Simulation summary

According to PBE+D3(BJ), MoCrSe6 (space group Pm) (remark: doubtful) has a D(E) averaged from about 0.2 eV below to about 0.2 eV above E_F of 0.291 states/eV per atom.
At the r2SCAN meta-GGA level, Ti4CN3 (space group C2/m) (+2.4% biaxial strain in the (001) plane) shows a D(E) averaged from about 0.2 eV below to about 0.2 eV above E_F of 0.361 states/eV per atom.
At the r2SCAN meta-GGA level, TaWRh6 (space group P4/mmm, #123) shows a D(E) averaged from about 0.2 eV below to about 0.2 eV above E_F of 0.542 states/eV per atom.
At the DFT-LDA level, GePbCSn (space group P-4m2, #115) (-1.6% (001) biaxial strain) (remark: doubtful) shows a D(E) averaged from about 0.2 eV below to about 0.2 eV above E_F of 0.211 states/eV per atom.